DFT results

rhombohedral ordered LiMg0.5Zn0.5N (space group R3m), applied [11-20]–[1-100] shear of +4.5% by DFT-PBEsol → min. optical phonon freq. at Γ (imag. as negative) 193.1 cm-1, ⟨ε_∞⟩ 5.960, polarization-averaged long-wavelength refractive index 2.441
rhombohedral AlInO3 (space group R3m), uniaxial strain ε = +1% along [11-20] by DFT-r2SCAN → min. optical phonon freq. at Γ (imag. as negative) 187.9 cm-1, lattice thermal conductivity (κ_xx + κ_yy + κ_zz)/3 at 300 K 28.37 W/mK, phonon thermal conductivity perpendicular to the c-axis at 300 K 30.13 W/mK, lattice thermal conductivity in the c direction at 300 K 24.85 W/mK, average lattice thermal conductivity of the isotopically pure crystal at 300 K 28.42 W/mK
orthorhombic NiIr4 (space group Immm) by DFT-HSE06 → min. optical phonon freq. at Γ (imag. as negative) 109.7 cm-1
cubic AgCa3Sr (space group Pm-3m) by BEEF-vdW → min. optical phonon freq. at Γ (imag. as negative) 29.76 cm-1
NbRuNiCu (space group Pmmm) by HSEsol → min. optical phonon freq. at Γ (imag. as negative) 162.2 cm-1
orthorhombic In3SbP3As (space group Amm2) by DFT-HSE06 → min. optical phonon freq. at Γ (imag. as negative) 14.72 cm-1
orthorhombic Ag2PS3 (space group Imm2), using the Ag2AsS3 cell parameters by MACE-MPA-0 (machine-learned potential) → min. optical phonon freq. at Γ (imag. as negative) -114.5 cm-1
cubic La4O (space group Pm-3m), biaxial ε_∥ = -2.4%, (110) plane by DFT-HSE06 → min. optical phonon freq. at Γ (imag. as negative) 69.55 cm-1
monoclinic TaTi2GeSi5 (space group C2) by DFT-PBEsol → min. optical phonon freq. at Γ (imag. as negative) 114.9 cm-1, electron-phonon coupling strength λ 0.228, electron mean free path at 300 K 14.88 nm
monoclinic SnZn2Te2Se2 (space group P2), 2 GPa by DFT-PBEsol → min. optical phonon freq. at Γ (imag. as negative) 47.47 cm-1
rhombohedral AlPtO2 (space group R-3m) by rVV10 → min. optical phonon freq. at Γ (imag. as negative) 168.2 cm-1
MgHgZn2Te4 (space group I-42m) by DFT-PBEsol → min. optical phonon freq. at Γ (imag. as negative) 35.77 cm-1
tetragonal Al2RhTi (space group P4mm) by DFT-r2SCAN → min. optical phonon freq. at Γ (imag. as negative) 178.3 cm-1
tetragonal Au4Hf (space group I4/m), +1% uniaxial deformation along [001], cell otherwise fixed by PET-OMat-S (machine-learned potential) → min. optical phonon freq. at Γ (imag. as negative) 66.00 cm-1
orthorhombic ordered Cs0.6Li0.4I (space group Imm2) by DFT-PBEsol → min. optical phonon freq. at Γ (imag. as negative) 26.20 cm-1, ⟨ε_∞⟩ 3.481, polarization-averaged long-wavelength refractive index 1.866
tetragonal ordered Sn0.125Ge0.75Si0.125 (space group I-4), biaxial ε_∥ = +2%, (001) plane by DFT-PBEsol → min. optical phonon freq. at Γ (imag. as negative) 68.40 cm-1
tetragonal AuMgBa (space group P4/nmm) by WC (remark: doubtful: it relaxed to a cell whose proportions differ from the given one's by over 8%) → min. optical phonon freq. at Γ (imag. as negative) 54.38 cm-1
L10 IrV by DFT-HSE06 → min. optical phonon freq. at Γ (imag. as negative) 179.3 cm-1
tetragonal CuPdScGe2 (space group I-4m2) by HISS → min. optical phonon freq. at Γ (imag. as negative) 99.52 cm-1
tetragonal ordered Cs0.5Rb0.5CdAs (space group P4mm) by PET-MAD-S 1.6 (machine-learned potential) → min. optical phonon freq. at Γ (imag. as negative) 57.64 cm-1, lattice thermal conductivity (κ_xx + κ_yy + κ_zz)/3 at 300 K 1.306 W/mK, phonon thermal conductivity perpendicular to the c-axis at 300 K 1.695 W/mK, lattice thermal conductivity in the c direction at 300 K 0.527 W/mK, average lattice thermal conductivity of the isotopically pure crystal at 300 K 1.308 W/mK
CaMg2CdO4 (space group Cmmm), +3% biaxial strain in the (001) plane, other dimensions held by DFT-r2SCAN (remark: doubtful: two programs disagree under PBEsol) → min. optical phonon freq. at Γ (imag. as negative) -111.0 cm-1
Hg2CdZnO4 (space group I-42m) by PET-OMat-S (machine-learned potential) → min. optical phonon freq. at Γ (imag. as negative) 42.73 cm-1
rhombohedral GeSe (space group R-3m), applied [1-100]–[11-20] shear of +3.6% by r2SCAN+rVV10 → min. optical phonon freq. at Γ (imag. as negative) 66.47 cm-1
orthorhombic Au5W (space group Cmmm) by PET-OMAD-S (machine-learned potential) → min. optical phonon freq. at Γ (imag. as negative) 56.97 cm-1
trigonal FeBaSeO6 (space group P312) by SevenNet-l3i5 (machine-learned potential) → min. optical phonon freq. at Γ (imag. as negative) 88.72 cm-1
tetragonal ordered In0.2Al0.8Sb (space group I-4) by HISS+SOC → min. optical phonon freq. at Γ (imag. as negative) 74.56 cm-1
L12 Fe3Pt (space group Pm-3m), -2.4% biaxial strain in the (110) plane by DFT-HSE06 → min. optical phonon freq. at Γ (imag. as negative) 89.49 cm-1
sphalerite (ZnS), +2% uniaxial deformation along [001], cell otherwise fixed by PBEsol+U+D3(BJ)-ATM → min. optical phonon freq. at Γ (imag. as negative) 284.4 cm-1, ⟨ε_∞⟩ 5.847, polarization-averaged long-wavelength refractive index 2.418, double refraction (n_e − n_o) 0.015; vs expt.: unstrained ZnS (wurtzite, P63mc): size of the birefringence = 0.02; unstrained ZnS (zincblende, F-43m): electronic permittivity = 5; unstrained ZnS (β, cubic, F-43m): refractive index = 2.368 (single crystal, at 589 nm)
Ge3La2S6 (space group R3m) by rVV10 → min. optical phonon freq. at Γ (imag. as negative) 27.78 cm-1
tetragonal AgPdEr2 (space group P4/mmm) by PET-OMat-S (machine-learned potential) → min. optical phonon freq. at Γ (imag. as negative) 64.93 cm-1
tetragonal ordered Cs0.5Na0.5ZnP (space group P4mm) by DFT (LDA) → min. optical phonon freq. at Γ (imag. as negative) 66.71 cm-1
1T-VTe2, -4.5% biaxial strain in (0001), no Poisson relaxation by HSE06+D3(BJ) → min. optical phonon freq. at Γ (imag. as negative) 53.51 cm-1